DFT results

[r2SCAN+rVV10] (111)-oriented Ta5W3 surface in P4/mmm: surface energy σ = 3.4 J/m2
[DFT-r2SCAN] NdZnGa3 in I-4m2: enthalpy of formation = -0.5 eV/atom
[the study of a defect (r2SCAN+rVV10, against HSE06's band edges)] PrTeI in Pmmn, Si_i: defect formation energy (DFE) with E_F at the center of the band gap, under defect-favoring growth conditions = 2.01 eV, interstitial formation energy at mid-gap (elemental reference) = 2.01 eV
[the study of doping limits (r2SCAN, against HSE06's band edges)] CaB2C2 in I4/mcm: n-type doping limit below the conduction band minimum = -1.89 eV, p-type doping limit above the VBM = -0.24 eV